Simulation summary

Ga3Al2PAs4 (Cm) / DFT (r2SCAN) / lattice constant a: 6.895 Å / lattice constant b: 3.981 Å / lattice constant c: 16.41 Å
GaTe, isolated sheet / HSE06@PBE / ionization energy: 5.70 eV
TiO2-II (Pbcn) / DFT-PBE / formation energy: -3.02 eV per atom; vs experiment: TiO2 (phase not stated): formation enthalpy -938 kJ/mol
GeSi7 (C2/m), neutral Ge vacancy, 32-atom supercell, Ge-rich conditions / DFT (LDA) (remark: doubtful: it includes the strain energy of another functional's geometry) / formation energy: 3.08 eV
GaAlP2 (11-20) (P3m1), film thickness 3.9 Å / DFT (LDA) (remark: doubtful: it includes the strain energy of another functional's geometry) / surface energy: 0.80 J/m²
MoSeTe (R3m) / DFT (r2SCAN) (remark: doubtful: it includes the strain energy of another functional's geometry) / formation energy: -0.47 eV per atom
L11 NiCu (11-20), film thickness 4.9 Å / DFT-PBEsol / work function: 4.64 eV
GeSc2SeTe3 (Imm2), neutral Te vacancy (site 1 of 3), 35 atoms per supercell, pure elements as reference / AM05 (remark: doubtful: it includes the strain energy of another functional's geometry) / formation energy: 1.85 eV
NbSe2, As replacing Se in a sheet, 3.12% As doping / optB88-vdW (remark: doubtful: the cells may differ in a second way, such as a distortion that only some of them made, so their differences needn't come from the stated change) / density of states within about 0.4 eV of the Fermi level: 0.673 states/eV per atom
fcc Cu (110), film thickness 3.8 Å / DFT-PBEsol / work function: 4.46 eV; vs experiment: work function 4.5 eV (single crystal, (110) face, angle-resolved photoemission)
Au (Fm-3m) / DFT-PBE / density of states within about 0.2 eV of the Fermi level: 0.293 states/eV per atom / mean Fermi velocity: 13.28 10⁵ m/s
Na6GeSe (P-6m2), neutral Na vacancy (9-fold site), 24 atoms per supercell, pure elements as reference / DFT-PBE / formation energy: 0.73 eV